Calculated properties

formula, space group, functional, result
triclinic C₈H₃₆N₄O₁₆P₄, No. 2, r2SCAN+rVV10, electron effective mass at 3° from the b axis 0.75 m₀; electron effective mass along an axis tilted 24 degrees from [111] 0.81 m₀; electron effective mass along an axis tilted 32 degrees from [11̄1̄] 1.1 m₀
monoclinic RbCaCoBr₅, No. 15, r2SCAN+U+rVV10, electron effective mass at 11° from the normal to the ab plane 47 m₀